With r²SCAN, we obtain for Fe$_{8}$Co$_{2}$Ga (C2/m) a volumetric mass density of 8.13 g/cm3, a formation energy ΔE$_{cp}$ relative to the most competing phases of 45 meV per atom, an atomization energy per atom of 4.60 eV/atom and an electronic density of states at the Fermi level N(E$_{F}$) of 0.45 per eV per atom.
With r2SCAN+rVV10 with HSE06 band edges, we obtain for KLaS$_{2}$(10$\bar{1}$4)/Sr$_{3}$BiN(110) a barrier height for holes going from KLaS$_{2}$ to Sr$_{3}$BiN of -2.68 eV and a barrier height for electrons going from Sr$_{3}$BiN to KLaS$_{2}$ of 0.0397 eV.
With HSE06 + SOC, we obtain for Si/Si0.6875Ge0.1875Sn0.125 on Si0.6875Ge0.3125(001) a barrier height for electrons going from Si to Si$_{0.6875}$Ge$_{0.1875}$Sn$_{0.125}$ of 0.224 eV, a barrier height for holes going from Si to Si$_{0.6875}$Ge$_{0.1875}$Sn$_{0.125}$ of -0.482 eV, a computed energy gap of Si of 0.918 eV and a computed energy gap of Si$_{0.6875}$Ge$_{0.1875}$Sn$_{0.125}$ of 0.660 eV.
Calculations on F-43m ZnS(100) on Cmc21 Bi2GeO5(100) with r2SCAN+rVV10 with HSE06 band edges yield a barrier height for holes going from ZnS to Bi$_{2}$GeO$_{5}$ of 1.84 eV and a barrier height for electrons going from Bi$_{2}$GeO$_{5}$ to ZnS of 1.71 eV.
With r2SCAN+rVV10 with HSE06 band edges, we obtain for IrTe$_{2}$/ML GaS (remark: this method failed a lab check: a barrier's change between two contacts, against spectra) an electron injection barrier of 1.25 eV and a hole injection barrier of 2.02 eV.
Calculations on a Cr(100)/SrHg(100) stack with r2SCAN+rVV10 yield an interfacial work of separation of 1.87 J m⁻², a shortest distance across the interface of 2.70 angstrom and a CPD of -0.0674 eV.
With r2SCAN+rVV10, we obtain for a NbSi$_{2}$(10$\bar{1}$1)/Cu(110) stack, coincidence cell 4 an interfacial work of separation of 3.34 J m⁻², a shortest distance across the interface of 2.25 angstrom and a CPD of 0.480 eV.
With r2SCAN+rVV10, we obtain for a tetragonal YSi$_{2}$(001)/Ir$_{2}$P(110) stack, coincidence cell 4 an interfacial work of separation of 3.60 J m⁻², a shortest distance across the interface of 2.33 angstrom and a CPD of -0.545 eV.
With r2SCAN+rVV10 with HSE06 band edges, we obtain for BaS(100)/SrTiO$_{3}$(100) a barrier height for holes going from BaS to SrTiO$_{3}$ of 1.79 eV and a barrier height for electrons going from SrTiO$_{3}$ to BaS of 1.52 eV.
Calculations on Ca$_{2}$SnO$_{4}$(101)/AlP(110) with r2SCAN+rVV10 with HSE06 band edges yield a barrier height for holes going from Ca$_{2}$SnO$_{4}$ to AlP of -1.79 eV and a barrier height for electrons going from AlP to Ca$_{2}$SnO$_{4}$ of 0.416 eV.
Calculations on a cubic C(110)/Te(10$\bar{1}$0) stack with r2SCAN+rVV10 yield a shortest distance across the interface of 2.24 angstrom.
Calculations on Cu$_{3}$Au(111) in contact with LiTaO$_{3}$(10$\bar{1}$0) (lithium niobate structure) with r2SCAN+rVV10 with HSE06 band edges yield an electron injection barrier of 1.62 eV.